r²SCAN predicts that Rh3AgGa2 (P4/mmm) has a unit cell dimension a of 2.987 Å, a unit-cell edge length c of 9.575 Å, a crystal density of 10.81 g/cc, a mean nearest-neighbor separation of 2.582 Å and an Ag–neighbour distance averaged over the 8 closest atoms of 2.827 Å.

PBEsol gives ZrTaIr6 (P4/mmm) a density of electronic states g(E) within roughly 0.2 eV on either side of the Fermi level of 0.495 states/eV per atom, a GH of 198.7 GPa, a Young's modulus (Voigt–Reuss–Hill average) of 495.2 GPa, an elastic stiffness c11 of 617.8 GPa, an elastic stiffness c12 of 121.1 GPa and an elastic stiffness c13 of 232.9 GPa.

GW (G₀W₀@r2SCAN) predicts that LaAuSe2 (C2/m) (cell parameters taken from LaAuS2) has a computed minimum direct band gap of 2.108 eV.

PET-OMat-S (machine-learned potential) gives Al5P2As2N (R3m) a compression modulus of 82 GPa.